{"formula": "Sr3Al2Hf3O12", "sg": "R3, rhombohedral", "case": "neutral Al vacancy (site 1 of 2), 40-site supercell, all Δμ = 0 relative to the elemental phases", "xc": "DFT-PBEsol", "formation energy E_f [eV]": 11.45}
{"formula": "CuAlSTe", "sg": "Cc", "xc": "r2SCAN+D3(BJ)", "calculated largest E_g near the Fermi energy [eV]": 1.849, "calculated gap between the highest occupied and lowest unoccupied levels [eV]": 1.849}
{"formula": "Pd2Ni3", "sg": "R-3m", "case": "(10-11) surface, 4.5 Å film", "xc": "DFT-PBEsol", "total magnetic moment per atom [μB/atom]": 0.55}
{"formula": "Hf2Zr2Co2In5", "sg": "P2/m, monoclinic", "case": "neutral Zr on the Co site, 33-site supercell, all Δμ = 0 relative to the elemental phases", "xc": "DFT-r2SCAN", "formation energy E_f [eV]": 3.29}
{"formula": "ZrSSe", "sg": "Pmn21, orthorhombic", "xc": "r2SCAN+D3(BJ)", "lattice parameter a [Å]": 3.734, "cell length b [Å]": 6.453, "unit-cell parameter c [Å]": 12.23}
{"formula": "Mn3Co", "sg": "P4/mmm", "xc": "DFT-PBEsol", "remark": "doubtful", "V/N [A^3/atom]": 11.0}
{"formula": "ordered Ge0.75Si0.25", "sg": "C2, monoclinic", "case": "As incorporated on the Si sublattice (next to 3 Ge and 1 Si), substitution level 1/6", "xc": "optB88-vdW", "remark": "doubtful: it includes the strain energy of another functional's geometry", "ΔE_sub [eV]": 0.15}
{"formula": "FeCo3B2", "sg": "Fmm2, orthorhombic", "xc": "DFT-r2SCAN", "N(E) within ~0.4 eV of E_F [states/eV per atom]": 0.574, "near-E_F spin polarization [%]": -58.01, "highest spin moment of any atom [μ_B]": 2.692}
{"formula": "ordered Cd0.25Zn0.75S0.625Te0.375", "sg": "P3m1, trigonal", "case": "Al incorporated on the Zn sublattice (site 5 of 6), substitution level 1/18", "xc": "DFT-HSE06", "calculated gap between the highest occupied and lowest unoccupied levels [eV]": 0.000}
{"formula": "Al2AsBi", "sg": "I-42d, tetragonal", "case": "neutral interstitial As, 32-site supercell, all Δμ = 0 relative to the elemental phases", "xc": "PET-OMat-S (machine-learned potential)", "formation energy E_f [eV]": 2.02}
{"formula": "Hf6NO", "sg": "P-31c, trigonal", "case": "P incorporated on the N sublattice, substitution level 1/4", "xc": "r2SCAN+SOC", "N(E) within ~0.4 eV of E_F [states/eV per atom]": 0.509}
{"formula": "GaSe2", "sg": "P-1, triclinic", "xc": "r2SCAN+D3(BJ)", "hole effective mass (harmonic mean over directions) [m_e]": 1.694}